γ′-Fe4C (Pm-3m), no spin | SCAN | average DOS within approximately ±0.4 eV of the Fermi level: 2.023 states/eV per atom
In<sub>3</sub>CoLu<sub>2</sub> (P6<sub>3</sub>/mmc), AFM stacking of FM (0001) layers | DFT-PBEsol | average DOS within approximately ±0.4 eV of the Fermi level: 0.686 states/eV per atom | largest local spin magnetic moment μ<sub>spin</sub>: 0.000 μB | total energy with respect to the ferromagnetically initialised solution: 0.66 meV per Co atom
ordered Hf<sub>0.5</sub>Zr<sub>0.5</sub>N (C2/m), C2/m-type ordering | rev-vdW-DF2 | average DOS within approximately ±0.4 eV of the Fermi level: 0.314 states/eV per atom
NiO, sheet | DFT (LDA) | average DOS within approximately ±0.4 eV of the Fermi level: 1.109 states/eV per atom | electron spin polarization in an energy window around E<sub>F</sub>: -38.28 % | largest local spin magnetic moment μ<sub>spin</sub>: 0.740 μB
Si<sub>8</sub>Ge<sub>3</sub>C<sub>3</sub>Sn<sub>2</sub> (P3m1), uniaxially strained by +1% along [0001] | DFT-r2SCAN | average DOS within approximately ±0.4 eV of the Fermi level: 0.174 states/eV per atom | strain energy: 1.269 meV/atom | uniaxial stress (tension positive): 2.107 GPa
Al<sub>2</sub>Nb<sub>3</sub>Ti<sub>3</sub>C<sub>4</sub> (P-3m1), (0001) plane strained biaxially by -1% | DFT-PBE | average DOS within approximately ±0.4 eV of the Fermi level: 0.309 states/eV per atom
ordered Si<sub>3.5</sub>Ge<sub>0.5</sub>C<sub>3</sub> (R3m), P = 6 GPa | rev-vdW-DF2 | average DOS within approximately ±0.4 eV of the Fermi level: 0.123 states/eV per atom
WTa<sub>3</sub>Si<sub>2</sub> (C2) | DFT (LDA) | average DOS within approximately ±0.4 eV of the Fermi level: 0.639 states/eV per atom
Nb3NiSe6 (P6322) | DFT-PBEsol (remark: not the ground state) | average DOS within approximately ±0.4 eV of the Fermi level: 0.626 states/eV per atom | electron spin polarization in an energy window around E<sub>F</sub>: -1.19 % | largest local spin magnetic moment μ<sub>spin</sub>: 0.492 μB
ordered Hf<sub>0.75</sub>Zr<sub>0.25</sub>N (C2/c) | PBE+SOC | average DOS within approximately ±0.4 eV of the Fermi level: 0.285 states/eV per atom
V<sub>2</sub>Ta<sub>5</sub>C<sub>6</sub>Si (R3m) | vdW-DF-C09 | average DOS within approximately ±0.4 eV of the Fermi level: 0.464 states/eV per atom
ordered PtS0.25Se0.25Te1.5 (P3m1, no. 156) | r2SCAN+rVV10 (remark: doubtful) | average DOS within approximately ±0.4 eV of the Fermi level: 0.458 states/eV per atom